Calculated properties

| Compound | Space group | System | Method | Result |
|---|---|---|---|---|
| ScAgGe | P-6m2 | (11-20) surface, 4.3 Å film | r²SCAN | mean distance to the nearest neighbour 2.737 Å; distance between the film's outermost nuclei 3.035 Å; shortest distance between two atoms 2.711 Å |
| RhPoAt | No. 12 | two-dimensional (2D) nanosheet, 1L | r²SCAN+D3(BJ) | mean distance to the nearest neighbour 2.735 Å; height between the outermost atoms 3.259 Å; lattice constant a 3.979 Å; lattice constant b 7.097 Å |
| MnIr5 | - | (010) film, about 11 Å thick, with Co for the outermost Ir | GGA-PBEsol | mean distance to the nearest neighbour 2.520 Å; height between the outermost atoms 8.845 Å; distance from a replaced site to the nearest atom of the rest of the film 2.453 Å |
| Mg2SnSiAs4 | I-4 | (100) surface, 6.0 Å film | HSE | mean distance to the nearest neighbour 2.492 Å; distance between the film's outermost nuclei 5.971 Å; shortest distance between two atoms 2.351 Å |
| vacancy-ordered double perovskite cesium hexabromotellurate | - | (111) face, slab thickness = 12.6 Å | HSE | mean distance to the nearest neighbour 2.959 Å; distance between the film's outermost nuclei 9.595 Å; shortest distance between two atoms 2.691 Å |
| BaGa | No. 139 | (100) face, slab thickness = 7.3 Å | r²SCAN | mean distance to the nearest neighbour 2.920 Å; distance between the film's outermost nuclei 5.550 Å; shortest distance between two atoms 2.447 Å |
| CoPt₅ | No. 189 | (101̄0) face, slab thickness = 12.3 Å | r²SCAN | mean distance to the nearest neighbour 2.652 Å; distance between the film's outermost nuclei 10.84 Å; shortest distance between two atoms 2.590 Å |
| TiTa2C2 | C2/c | (110) surface, 13.3 Å film | r²SCAN | mean distance to the nearest neighbour 2.094 Å; distance between the film's outermost nuclei 11.94 Å; shortest distance between two atoms 2.054 Å |